DFT results

When a C atom (bonded to 3 H and N; one of 2 alike) of intact adsorbed 1,3-dimethylimidazol-2-ylidene on a-SiO2 functionalized with OH at 4.1 groups/nm² (areal coverage of 0.69 per square nanometer) is calculated with PBEsol ΔSCF on r²SCAN+rVV10 geometries (remark: its lab check passed, but had no case like this; one small patch, and a learned potential made the glass; the surface is metastable, as it has a lower form; at best metastable, as a reacted form is lower), the C 1s XPS peak position on a binding-energy scale zeroed at the adsorbate-free surface's vacuum level and calibrated with one measured line is 292.15 eV.